DFT results

* tetragonal In3Zn2Sn (space group P4/mmm): PET-MAD-S 1.6 (machine-learned potential) single-crystal elastic constant C11 63.26 GPa, single-crystal elastic constant C12 43.92 GPa, single-crystal elastic constant C13 43.71 GPa, single-crystal elastic constant C33 52.08 GPa, single-crystal elastic constant C44 -2.62 GPa
* HfIr5Al4 (space group P4/mmm): r2SCAN+SOC electronic DOS in a window of about ±0.2 eV centered on the Fermi energy 0.189 states/eV per atom
* trigonal MgHgTe2 (space group P3m1), on the lattice of CdHgTe2: HSE06 calculated energy gap 0.94 eV
* rhombohedral BaCu2Al (space group R-3m), +1.5% uniaxial strain along [0001]: PBEsol (remark: without LO-TO splitting) highest Γ-point phonon frequency 324 cm^-1
* LaCoNiAs2 (space group F222): PBEsol+SOC total magnetic moment per atom 0.12 μ_B/atom
* trigonal In2GaP3 (space group P3m1): QSGW calculated energy gap 1.71 eV
* monoclinic Ge5SSeTe3 (space group Cm), +1% biaxial strain in the (001) plane: PET-OMAD-S (machine-learned potential) lowest zone-center optical phonon frequency (negative if imaginary) 41.86 cm^-1
* Sc2S3 (space group C2/c): r2SCAN average bond length from S to its 4 closest atoms 2.578 Å
* rhombohedral InGa4Sb5 (space group R3m), at 1.5 GPa: r2SCAN lowest zone-center optical phonon frequency (negative if imaginary) 29.51 cm^-1
* cubic Rb2LuInI6 (space group Fm-3m): r2SCAN+D4 ΔHf -1.57 eV atom⁻¹
* tetragonal Cr2Pt3 (space group I4/mmm): PET-OMat-S (machine-learned potential) lowest zone-center optical phonon frequency (negative if imaginary) 69.31 cm^-1
* monoclinic Ba2Sr2AsSbI2 (space group P2/m): r2SCAN+D3(BJ)-ATM orientationally averaged effective hole mass (harmonic average) 0.715 m₀
* KNaZn2P2 (space group P4mm): PBEsol ΔHf -0.40 eV atom⁻¹
* tetragonal LiBrF4 (space group I-4): r2SCAN (remark: without LO-TO splitting) highest Γ-point phonon frequency 529 cm^-1
* Cd2SiGePAs3 (space group P1): PET-OMat-S (machine-learned potential) (remark: without LO-TO splitting) highest Γ-point phonon frequency 416 cm^-1
* tetragonal BaPd2P4 (space group I4/mmm), on the lattice of BaNi2P4: r2SCAN average distance from each atom to its closest neighbor 2.322 Å, Pd-site bond length averaged over the 4 nearest neighbours 2.284 Å
* hexagonal RbAcSe2 (space group P6_3/mmc): SevenNet-0 (machine-learned potential) ΔHf -1.83 eV atom⁻¹
* 1T-palladium diselenide, at 20 GPa: PBEsol lowest zone-center optical phonon frequency (negative if imaginary) 129.8 cm^-1
* YIn4As5 (space group I-4m2): r2SCAN lowest zone-center optical phonon frequency (negative if imaginary) 29.70 cm^-1
* trigonal Ti2TaAl3 (space group P-3m1): TPSS electronic DOS in a window of about ±0.2 eV centered on the Fermi energy 0.644 states/eV per atom
* tetragonal AgNi2Ga (space group P4/mmm), on the lattice of PdNi2Ga: HISS (remark: doubtful: it relaxed to a cell whose proportions differ from the given one's by over 8%) electronic DOS in a window of about ±0.2 eV centered on the Fermi energy 0.385 states/eV per atom, spin polarization around the Fermi energy -32.01 %, largest single-site spin moment (m_max) 0.508 μ_B
* Hf2Mo (space group Cmcm), -1% uniaxial strain along [010]: MACE-MPA-0 (machine-learned potential) (remark: without LO-TO splitting) highest Γ-point phonon frequency 150 cm^-1
* Zn2GeSiN4 (space group I-4): r2SCAN lattice parameter a 4.496 Å, lattice constant c 8.515 Å, mass density 5.547 g/cc, average distance from each atom to its closest neighbor 1.835 Å
* Cu7Ge (space group Fm-3m), +1.5% shear strain between [110] and [001]: r2SCAN λ 0.207, electron MFP at 300 K 19.39 nm